Calculated properties

| crystal | case | functional | remark | energy of the final state with respect to the neutral dangling bond plus free NH3 [eV] |
|---|---|---|---|---|
| germanium dangling bond with two Ge neighbors and one O neighbor, near the interface between Ge(001) and Al2O3 | 0.3 Å into the Ge from interface 2, the lower (001) face of Ge against Al2O3, total charge 0, reaction: Ge• + NH3 → Ge-NH2 + H | LC-ωPBE | one path at one site in one model; the bonds that change differ from those named; the released atom ends up bonded, not free; not checked against measurements | 0.72 |